First-principles data

PET-MAD-S 1.6 (machine-learned potential) gives the point defect V_In^{×} (10-fold site) in Ba4SrIn6 in #187 (33-atom cell, from the pure elements) a formation energy of 1.39 eV.

SOGGA gives the point defect H_i^{×} in Y5S6 in #12 (33-atom cell, S-rich) (remark: doubtful: it includes the strain energy of another functional's geometry) a formation energy of 0.18 eV.

vdW-DF-cx gives a neutral La vacancy (14-fold site) in La5Pd2Au in I4/mcm (32-atom cell, from the pure elements) (remark: doubtful: it includes the strain energy of another functional's geometry) a formation energy of 1.61 eV.

LAK gives the point defect Fe_Ti^{×} (13-fold site) in Ti3Fe2Al in #123 (24-atom cell, from the pure elements) (remark: doubtful: it includes the strain energy of another functional's geometry) a formation energy of -0.42 eV.

DFT (PBEsol) predicts that the point defect Mn_Zn^{×} in MnAu5Zn2 in #55 (32-atom cell, from the pure elements) has a formation energy of 0.57 eV.

r²SCAN+D3(BJ) gives the point defect Au_i^{×} in AuSe6Br2 in #2 (27-atom cell, from the pure elements) a formation energy of 0.74 eV.

BEEF-vdW predicts that the point defect Ga_i^{×} in Y6GaBi2 in #189 (27-atom cell, from the pure elements) (remark: doubtful: it includes the strain energy of another functional's geometry) has a formation energy of -0.23 eV.

PBEsol+D3(BJ) predicts that a neutral Hg-on-Sr antisite in SrHgO2 in R-3m (28-atom cell, from the pure elements) (remark: doubtful: it includes the strain energy of another functional's geometry) has a formation energy of 6.24 eV.

r²SCAN+D3(BJ) gives the point defect V_Pt^{×} (next to 5 Se and 1 Te) in a sheet of Pt2Se3Te (24-atom cell, from the pure elements) (remark: doubtful: the cell, or its vacuum, may be too small for this result) a formation energy of 3.18 eV.

AM05 gives the point defect Cu_i^{×} in Ba4Au2AsP in #10 (32-atom cell, from the pure elements) (remark: doubtful: it includes the strain energy of another functional's geometry) a formation energy of 0.83 eV.

DFT (r2SCAN) gives the point defect V_Co^{×} (next to 10 Co and 2 Mn) in MnCo7 in #225 (32-atom cell, Co-rich) a formation energy of 1.77 eV.

r²SCAN+D3(BJ)-ATM predicts that the point defect V_S^{×} (site 7 of 7) in WMo3S7Te in #6 (24-atom cell, from the pure elements) has a formation energy of 3.49 eV.

DFT (r2SCAN) gives a neutral Cr-on-Sn antisite in CrSnO4 in I-4m2 (30-atom cell, from the pure elements) a formation energy of -0.88 eV.

hybrid DFT (HSE06) gives a neutral Y vacancy in Y2Ir4GaGe3 in P-4m2 (30-atom cell, from the pure elements) (remark: doubtful: it includes the strain energy of another functional's geometry) a formation energy of 4.54 eV.

hybrid DFT (HSE06) predicts that a neutral H interstitial in Sr5Tl3 in Fmmm (32-atom cell, Sr-rich) (remark: doubtful: it includes the strain energy of another functional's geometry) has a formation energy of -0.68 eV.

DFT (PBEsol) predicts that a neutral P vacancy (site 1 of 4) in Ga3Al5N4P4 in Pm (32-atom cell, from the pure elements) has a formation energy of 2.56 eV.